Computed values

1. LaFeBC (P4/nmm, no. 129): r²SCAN fractional change in magnetic moment per fractional change in volume 0.88, B 115 GPa
2. Sc₂CuSi (P2₁/m, no. 11): r²SCAN fractional change in magnetic moment per fractional change in volume 0.41, B 94.7 GPa
3. Fe3SnGe (R-3m): r²SCAN fractional change in magnetic moment per fractional change in volume 1.06, B 99.4 GPa
4. CrMnIr₂ (P4/mmm, no. 123): r²SCAN fractional change in magnetic moment per fractional change in volume 1.24, B 226 GPa
5. Ni7Pt5 (P2): r²SCAN fractional change in magnetic moment per fractional change in volume 0.74, B 217 GPa
6. Ti₅WCo₄ (P4/mmm, no. 123): r²SCAN fractional change in magnetic moment per fractional change in volume 2.07, B 166 GPa
7. MgFe₄Al₈ (I4/mmm, no. 139): r²SCAN fractional change in magnetic moment per fractional change in volume 1.82, B 104 GPa
8. SmCoSb₂ (P4/nmm, no. 129): r²SCAN (remark: 4f moments left out) fractional change in magnetic moment per fractional change in volume 1.18, B 75.0 GPa
9. Ta₂CrMn (Fm3̄m, no. 225): r²SCAN fractional change in magnetic moment per fractional change in volume 4.58, B 228 GPa
10. NiFe(BO₃)₂ (R3̄, no. 148): r2SCAN+U fractional change in magnetic moment per fractional change in volume 0.40, B 160 GPa
11. ScTa3Fe8 (R3m): r²SCAN fractional change in magnetic moment per fractional change in volume 1.26, B 176 GPa
12. La7Y2 (P-31m): r²SCAN fractional change in magnetic moment per fractional change in volume 2.16, B 23.5 GPa
13. MoMnPt₂ (P4/mmm, no. 123): r²SCAN fractional change in magnetic moment per fractional change in volume 0.92, B 220 GPa
14. MnFe6Co5 (Cmmm): r²SCAN fractional change in magnetic moment per fractional change in volume 0.51, B 182 GPa
15. VMoCoPt (Pmmm, no. 47): r²SCAN fractional change in magnetic moment per fractional change in volume 3.22, B 237 GPa
16. Hf₂FeAl₃ (R3̄m, no. 166): r²SCAN fractional change in magnetic moment per fractional change in volume 1.21, B 131 GPa